| crystal | symmetry | case | method | remark | result |
|---|---|---|---|---|---|
| ZrRuPdGa | I-4m2 | - | PET-OMat-S (machine-learned potential) | - | C44 70.86 GPa; ν_VRH 0.351; polycrystalline longitudinal sound velocity 5.045 km s⁻¹; speed of sound (shear waves, polycrystal) 2.420 km s⁻¹; Debye temperature (elastic) 320.6 K |
| Au1 Cs1 S1 (100) | Cmcm, orthorhombic | 10.4 Å thick film | r²SCAN | - | conduction band minimum below the vacuum level 1.86 eV |
| F2 Ni1 S5 Se1 | P1, triclinic | - | r2SCAN+rVV10 | - | effective mass of electrons 1.29 mₑ |
| F6 Mn1 Pt1 | R-3, rhombohedral | - | r2SCAN+rVV10 | not the ground state; doubtful: it includes the strain energy of another functional's geometry | heat of formation -2.13 eV atom⁻¹ |